r2SCAN predicts that beryllium diffusing by the vacancy mechanism in osmium [P6_3/mmc, hexagonal] (occupying the Os lattice site, associated with a missing Os atom) has a Bader charge of Be in the lowest-energy configuration of 1.54 e, a magnetic moment of Be in the lowest-energy state of 0 μB, a defect relaxation volume in the ground state of -6.9 Å³ and a minimum Be-Os distance in the ground state of 2.65 angstrom.
harmonic transition-state theory on optB88-vdW//rev-vdW-DF2 gives the reaction SiH3N(CH3)2* → SiH2N(CH3)2* + H* on Si-terminated CoSi2(111) precovered with 2.7 Me-amd per nm² (1.49 nm² cell, Me-amd: N,N'-dimethylacetamidinate) (remark: the same calculation in rev-vdW-DF2 missed its lab check on clean surfaces' barriers; the layer has a lower arrangement that the search missed; may be too fast, as any rise to the separated fragments isn't counted) a log10 of the reactive sticking coefficient at 300 °C, neglecting site blocking by the layer of -7.1.
r²SCAN+rVV10 gives the etch step (*Ge)GeH2(OH) + HCl(g) → *GeH + GeH2Cl(OH)(g) (HCl breaking the last Ge-Ge back bond) on Ge(111) with a monolayer of H (one on each outermost Ge atom) (computational cell spanning 1.25 nm² in the surface plane) a ΔE_ZPE, adsorbed reactant to TS of -0.06 eV, a zero-point vibrational energy (ZPVE) contribution to the transition state energy relative to isolated reactants of -0.02 eV, a ZPE correction to E_ads (before reaction) of 0.04 eV and a ZPE(separated products) − ZPE(separated reactants) of 0.04 eV.
PBEsol predicts that a kink in the [1-11]-directed step bounding the (110) terrace of ruthenium aluminide [Pm-3m, cubic] (unreconstructed (10 7 -2) surface, kinks 12.0 Å apart, terraces 8.9 Å wide, kink with Δn_Al = −0.5 relative to the stoichiometric crystal and terraces) has an excess broken bonds per kink over a straight step (bond length ≤ 3.09 Å) of 0.67.
PBEsol predicts that ZrO2 with the monoclinic P21/c structure and dual cation substitution by Ba (6.25%) and Nb (12.5%) (no applied stress, one SQS realization with cell contents Zr26Nb4Ba2O64) has a mean static k value at fixed strain of 24.9, a lowest eigenvalue of the clamped static dielectric tensor of 19.2, an intermediate principal value of the clamped static dielectric tensor of 27.1 and a largest principal static ε_r at constant strain of 28.5.
r²SCAN on HSE06 geometries gives B on Si's site next to interstitial Na in α-quartz SiO2 [P3221] (charge +1, spin 1/2, about C1 symmetry, nucleus: O with 1 B at 1.36 Å and 1 Si at 1.61 Å, 2.8 Å from the atom with the most spin) (remark: not fully relaxed) a nuclear quadrupole coupling constant of ¹⁷O of -5.99 MHz and a Voronoi atomic spin population ρ of 0.025 electrons.
ωB97M-V/SMD//B3LYP-D4 gives the aqueous cleavage of the Si-C bond of Si(OH)2-CH2 in the ring Si(OH)2CH2(SiH2CH2) (a cluster model of SiC or SiCO) by acid hydrolysis with H3O⁺ (3 additional explicit water molecules, 1 M etchant, direct pathway without adduct formation) (remark: this method missed its lab check; probably too high, as the hydronium must stay beside the bond) a gas-phase electronic contribution to the activation free energy at 25 °C of -4.3 kJ mol⁻¹, a continuum solvation contribution to ΔG‡ at 25 °C of 59.1 kJ mol⁻¹, a ΔZPVE term in ΔG‡ (25 °C) of 3.1 kJ mol⁻¹, a finite-temperature enthalpy correction to the Gibbs free energy barrier (without ZPVE) at 25 °C of -4.0 kJ mol⁻¹ and an entropy term (-TΔS) of the free energy barrier at 25 °C of 61.5 kJ mol⁻¹.
rev-vdW-DF2 gives Ru(hfac)2(CO)2 adsorbed on Ru(0001) precovered with 0.6 hfac per nm² (1.59 nm² cell, hfac: hexafluoroacetylacetonate) (remark: an adsorbed state may be short-lived) a q_Bader(ads) of -1.70 e, an adsorption-induced work function change of 0.14 eV and a highest unscaled harmonic adsorbate frequency ω_max of 3054 1/cm.